Calculated properties

At the DFT-r2SCAN level, the (111) surface of Tl2Ru2O7 (space group Fd-3m) shows a surface energy of 1.01 J/m².

At the DFT-r2SCAN level, MgV2N3 (space group P63/mmc) shows a resistivity times mean free path of 15.2 10⁻¹⁶ Ω m², a resistivity times mean free path, along the best axis of 13.5 10⁻¹⁶ Ω m², a resistivity times mean free path, along the worst axis of 20.6 10⁻¹⁶ Ω m² and a spin polarisation of the current, negative for the minority spin of -40 %.

At the Boltzmann equation in r²SCAN+rVV10 level, AuSbTe (space group P1̄) shows a share of the lattice thermal conductivity that is tunnelling between modes at 300 K by the Boltzmann equation in r2SCAN of 1.68 % and a mean width of the phonons, as a share of their frequency, at 300 K by the Boltzmann equation in r2SCAN of 1.26 %.

At the r²SCAN+U level, RbCuO (space group I4/mmm) shows a net magnetic moment of 0.00 μB per atom.

According to phonons alone in r²SCAN, at 300 K, ThFeCoSi₂ (space group I4̄m2) has a mean free path of electrons at 300 K in r2SCAN of 11.9 nm.

At the DFT-r2SCAN level, Nb₂V₂C₃ (space group C2/m) shows a volume of 11.4 Å³ per atom.

According to r²SCAN+rVV10, a L12 ZrPt₃(111) slab has a surface energy of 2.21 J/m².

According to DFT-r2SCAN, a Cu₄Si(210) slab (space group P2₁3) has a surface energy of 1.55 J/m².

At the DFT-r2SCAN level, the (113) surface of CuAlTe2 (space group P-4m2) shows a surface energy of 0.44 J/m².

According to r²SCANh, Sc₂WO₆ (space group P2/c) has a calculated band gap of 3.80 eV.

According to r²SCAN+DMFT at 600 K, Bi₄Ru₃IrO₁₄ (space group R3̄m) (double counting: following, bands: r2scan, kelvin: 600) (remark: with mostly assumed scattering) has a paramagnet's electronic thermal conductivity at 600 K by DMFT of 9.5 W/(m K).

At the Boltzmann equation in r²SCAN, with Ac's mass set to 27 level, AcAlO₃ (space group Pm3̄m) (temperature: 300, mass of: Ac, mass: 27.0) shows a share of the lattice thermal conductivity that is tunnelling between modes at 300 K by the Boltzmann equation in r2SCAN, with one element's mass changed of 2.00 %, a share of the heat-carrying phonons' scattering that is by four-phonon collisions at 300 K by the Boltzmann equation in r2SCAN, with one element's mass changed of 8.0 %, a free path beyond which half of the heat is carried at 300 K by the Boltzmann equation in r2SCAN, with one element's mass changed of 25.9 nm, a lattice thermal conductivity along a at 300 K by the Boltzmann equation in r2SCAN, with one element's mass changed of 26.23 W/(m K), a lattice thermal conductivity along b at 300 K by the Boltzmann equation in r2SCAN, with one element's mass changed of 26.23 W/(m K) and a lattice thermal conductivity along c at 300 K by the Boltzmann equation in r2SCAN, with one element's mass changed of 26.23 W/(m K).

At the DFT-r2SCAN level, Sc₂NiCu (space group Fm3̄m) shows a phonon-limited resistivity at 300 K along the best direction in r2SCAN of 16.39 μΩ cm, a ratio of the highest to the lowest resistivity by direction in r2SCAN of 1.00, a phonon-limited resistivity at 77 K by Ziman's formula in r2SCAN of 2.96 μΩ cm, a rise of the phonon-limited resistivity with temperature at 300 K in r2SCAN of 0.355 % per K, a Drude lifetime of the electrons at 300 K in r2SCAN of 9.2 fs and a plasma energy in r2SCAN of 5.69 eV.

At the DFT-r2SCAN level, CoGa2O4 (space group Fd-3m) shows a calculated band gap of 1.73 eV. Experimentally, CoGa2O4 (Fd-3m) has an optical gap of 3.55 eV (spinel, single crystal, ellipsometry).

According to r²SCANh, LiN3 (space group C2/m) has a net magnetic moment of 0.00 μB per atom.

According to Boltzmann equation in r²SCAN+U+rVV10, Ni2TiO4 (space group Fd-3m) (temperature: 300) (remark: without scattering by spins) has a mean lattice thermal conductivity in r2SCAN+U with dispersion forces at 300 K of 25.6 W/(m K), a lattice thermal conductivity in its worst direction at 300 K by the Boltzmann equation in r2SCAN+U of 25.59 W/(m K) and a ratio of the best direction's lattice thermal conductivity to the worst's at 300 K by the Boltzmann equation in r2SCAN+U of 1.00.